amorphous oxide of Ga and Zn in the atomic ratio 1:1, O atom (bonded to 1 Ga and 2 Zn; 3.92 Å from the defect) at interstitial H (charge -1; as a hydroxyl; nearest metals Zn at 2.4 Å, Ga at 2.5 Å, Ga at 2.6 Å, Zn at 2.6 Å and Ga at 2.9 Å)
functional: r2SCAN meta-GGA
remark: not checked against measurements; a learned potential made the glass; metals trap two of the electrons; without the cell's charged background, about 0.2 eV higher per unit of positive charge; with the core hole its sign may differ
initial-state O 1s core-level shift (CLS) from the mean O binding energy in the defect-free film: -0.34 eV
initial-state O 1s core-level shift (CLS) from the same atom's binding energy in the pristine structure: 0.15 eV

reaction Al(N(CH3)2)I* → Al(N(CH3)2)* + I* on Al/Cu-terminated θ-CuAl2(101)
functional: rev-vdW-DF2
remark: this method puts whole depositions too far uphill
energy change of the surface reaction, each species adsorbed on its own: 0.00 eV

the gas-phase protolysis In(CH3)3 + CH3C(O)OH → In(CH3C(O)O)(CH3)2 + CH4
functional: ωB97M-V//ωB97X-D3(BJ)
Eckart transmission coefficient for the highest-energy transition state at 100 °C: 1
Eckart transmission coefficient for the highest-energy transition state at 200 °C: 1
Eckart transmission coefficient for the highest-energy transition state at 300 °C: 1
Eckart transmission coefficient for the highest-energy transition state at 400 °C: 1

amorphous oxide of In and Ga in the atomic ratio 3:1, O atom (bonded to 4 In; 3.57 Å from the defect) at an O vacancy holding one H (charge +1; as H on metal; the missing O was bonded to 3 In and 1 Ga; nearest metals In at 2.0 Å, In at 2.4 Å, Ga at 2.5 Å, In at 2.6 Å and In at 2.8 Å)
functional: LAK on r²SCAN geometries
remark: such values missed their lab check; a learned potential made the glass; includes a lasting rearrangement of the glass
¹⁷O quadrupole coupling C_Q (eQV_zz/h): -0.98 MHz

NH2/H-terminated AlN(10-10) (NH2 on every top Al, H on every top N) with 1.1 NH2 nm⁻² exchanged for Br, reaction NH2(surface) + HBr(g) → Br(surface) + NH3(g), 0.93 nm² cell
functional: RPA@PBEsol//r²SCAN+rVV10
remark: not checked against measurements
average ΔE of reaction over the coverage range from zero to the present coverage: -0.96 eV

tetragonal HfSiO4 (hafnium(IV) silicate) [I41/amd], B_Si–Si_Hf pair, charge 0, spin 1/2, about C1 symmetry, nucleus: Si with 5 O at 1.68 to 1.86 Å, part of the defect, 1.68 Å from the atom with the most spin
functional: PBEsol on HSE06 geometries
remark: a lower, rearranged state exists; the isotropic part lacks core polarization
²⁹Si isotropic hf coupling (Axx + Ayy + Azz)/3: 33.8 MHz
²⁹Si anisotropic HFCC A_aniso (A∥ = A_iso + 2A_aniso): 1.17 MHz

beta-trisilicon tetranitride, B_Si–Si_N pair, on the N site with 3 Si neighbours at a mean 1.74 Å, net spin 1 μB at charge -1 and 0 μB at charge -2, in a metastable form at charge -1
functional: HSE06 hybrid DFT
remark: one charge is never the lowest (negative U); the same atoms are lower as another defect; from an extrapolated curve; such barriers missed their lab check, and real ones can be far lower
classical hole capture barrier at charge -2 from the configuration coordinate diagram: 2.04 eV

layered hexagonal (held flat) GaN with In on 16.7% of the cation sites, clamped to the wurtzite phase's (0001) plane at -1% biaxial strain, one quasi-random Ga40In8N48 cell
functional: DFT (PBEsol)
remark: not checked against measurements
total energy difference with respect to the wurtzite-phase film: 572.2 meV per formula unit

MoSi2 [I4/mmm], free-standing 0.59 nm thick (101) film, 6 atomic layers, both faces Si-terminated and cut 0.99 Å above the next Mo layer, with 7.4 N atoms/nm² adsorbed in an ordered layer on the top face
functional: r2SCAN meta-GGA
remark: partly reconstructed from the ideal cut; magnetic here, unlike the bulk, perhaps spuriously
perpendicular offset Δz of N above the highest-lying atom of the film: 0.38 Å
shortest N–Si adsorbate–substrate distance: 1.78 Å
shortest N–Mo adsorbate–substrate distance: 2.08 Å

monoclinic hafnium(IV) oxide [P21/c], W_Hf–v_Hf pair, net spin 0 μB at charge 0 and 1 μB at charge -1
functional: DD-r²SCAN
remark: one charge is never the lowest (negative U); the carrier changes its orbital on the way; one vibration describes it poorly; from an extrapolated curve; such barriers missed their lab check, and real ones can be far lower
height of the crossing point above the initial-state minimum in the configuration coordinate diagram, electron capture at q = 0: 0.00 eV
Eb (Marcus), electron capture, q = 0: 0.23 eV

amorphous 2:1:2 indium-gallium-zinc oxide, O atom (bonded to 4 In; 3.75 Å from the defect) at an O vacancy (charge +2; the missing O was bonded to 1 In and 3 Zn; nearest metals Zn at 1.9 Å, Zn at 2.4 Å, Zn at 2.4 Å, In at 2.6 Å and Zn at 3.1 Å)
functional: LAK on r²SCAN geometries
remark: such values missed their lab check; a learned potential made the glass
¹⁷O quadrupole coupling C_Q (eQV_zz/h): 3.83 MHz

wurtzite ZnO [P63mc], N on O's site, charge +1, 2 unpaired electrons, no free-carrier scattering, 1e20 defects/cm³, averaged over directions
functional: r²SCAN + T-matrix and Boltzmann transport
remark: this method missed its lab check on dopants that give free carriers; the defect's scattering is probably a little low; leaves out scattering by the defect's spin or reorientation; sensitive to a small gap between the defect's levels
κph at 300 K for a 20 nm phonon-boundary scattering length: 9.65 W/(m·K)
κph at 300 K for a 100 nm phonon-boundary scattering length: 17.3 W/(m·K)
κph at 300 K for a 1000 nm phonon-boundary scattering length: 25.9 W/(m·K)

fully OH-covered Si-face 4H-SiC(0001) surface (one OH on each surface Si), band of the bend of OH bonded to Hf and Si (2 modes per cell) at the reacting site after the step O-H* + HfCl4 → O-HfCl3* + HCl, 1.0 nm² cell
functional: r²SCAN+rVV10
remark: an idealized termination; the product may have lower forms
harmonic wavenumber of the lowest mode in the band: 1094 1/cm
harmonic vibrational frequency of the band's highest mode: 1128 1/cm
harmonic IR band position for out-of-plane polarization: 1121 1/cm
band position (harmonic, electric vector parallel to the surface): 1113 1/cm

F_O in amorphous Ga-Zn oxide (Ga:Zn = 1:5), at an O site originally bonded to Zn at 1.82 Å, Zn at 2.05 Å, Zn at 2.12 Å, Zn at 2.18 Å
functional: DD-PBE0
remark: a learned potential made the glass; not checked against measurements; one site in one model; one of its charges may have a lower form
(1-/1+) defect level below the bottom of the conduction band: 0.05 eV

AlH3(N(CH3)3) adsorbed on Rh(111) precovered with 11.9 Al per nm², 1.01 nm² cell
functional: r²SCAN+rVV10//rev-vdW-DF2
remark: the same calculation in rev-vdW-DF2 missed its lab check on clean surfaces; the search may have missed a lower arrangement of the layer; the slab's lower magnetic state isn't used
adsorption energy E_ads (negative = bound): -2.11 eV

Si-substituted cubic BN (F-43m) ([Si] = 2.7×10²¹ cm⁻³, 3.12% of B sites), periodic array of neutral dopants, at the undoped r2SCAN lattice, no spin-orbit coupling
functional: LAK on r²SCAN geometries
remark: not checked against measurements
number of free electrons per dopant atom: 1

H-terminated Si(111) except at the reaction site, reaction Si3H8(g) → SiH(SiH3)2* + H* (dissociative adsorption) at two neighbouring top atoms (bare Si and bare Si), 1.15 nm² cell
functional: transition-state theory on HSE06-D3(BJ)//r²SCAN+rVV10
remark: r2SCAN+rVV10 missed its lab check on barriers; a lower path may exist
base-10 logarithm of the rate constant (s⁻¹) at 800 °C, with the adsorbed state as the initial state: 12.1
base-10 logarithm of the rate constant (s⁻¹) at 1000 °C, with the adsorbed state as the initial state: 12.2

ZB gallium monoarsenide, Sn_Ga–v_Ga pair, charge 0, spin 1, about Cs symmetry, nucleus: Ga with 4 As at 2.44 to 2.47 Å, 2.44 Å from the atom with the most spin
functional: PBEsol on HSE06 geometries
remark: probably depends on the cell's size; the isotropic part lacks core polarization
isotropic hf interaction constant a of ⁶⁹Ga: -9.45 MHz
axial hyperfine coupling constant b of ⁶⁹Ga (with A∥ = a + 2b): 0.85 MHz

SrZrO3-based perovskite alloy with 1 Zn on the Zr sublattice and 2 La on the Sr sublattice per 8 formula units, lowest arrangement found, stress-free, space group P1, pseudocubic axes a ≤ b ≤ c
functional: DFT (PBEsol)
remark: not checked against measurements
length of lattice vector a: 4.070 Å
unit-cell dimension b: 4.080 Å
length of lattice vector c: 4.081 Å
volume per formula unit: 67.76 Å³
mean interoctahedral B–X–B bond angle: 152.8 degrees
maximum deviation from 90° of the angles between lattice vectors: 0.9 degrees

adsorbate-free Cu(110) surface, ordered monolayer of the thiol C8H18S (R-SH → RS* + ½ H2, R = octyl), 4.46 molecules per nm², 2 per cell
functional: rev-vdW-DF2
remark: not checked against measurements; without the metal adatoms that real thiolates bind; a thicker slab binds a little more weakly
grafting energy per molecule from the vapour onto the ungrafted surface (favourable when negative): -2.07 eV
grafting energy per unit area from the vapour onto the ungrafted surface (negative = favourable): -9.2 eV/nm²

Cu3Al [Pmmn], free-standing 1.16 nm thick (010) film, with the a axis shorter than b, 9 atomic layers, both faces Al/Cu-terminated
functional: RPBE on rescaled r²SCAN geometries
remark: this method missed its lab check on elements' work functions
electron work function: 4.14 eV

HfZrO4 [Pc], vacancy of O next to interstitial H, on the O site with 1 Hf + 2 Zr neighbours at a mean 2.11 Å, net spin 1 μB at charge -2 and 0 μB at charge -3
functional: HSE06 hybrid DFT
remark: the host also self-traps holes; such energies were too low in their lab check
photon energy of vertical emission on hole capture at charge -3, if radiative: 4.37 eV

InP (indium monophosphide) [F-43m], ordered alloy with Mn on 1 of 8 In sites, neutral In7MnP8 cell of symmetry F-43m
functional: RPBE
mean lattice parameter ⟨a⟩ (host-cell basis): 5.956 Å

β-Ga2O3, clean (010) surface, ordered monolayer of the sulfonic acid C4H10O3S (R-SO3H → RSO3* + H*, R = butyl, H* on a surface anion), 4.37 molecules per nm², 3 per cell
functional: rev-vdW-DF2
N_gauche in the tails: 0 per cell
average number of bonds formed with the substrate: 1.33 per molecule
mean d(O_mol–Ga_surf): 1.97 Å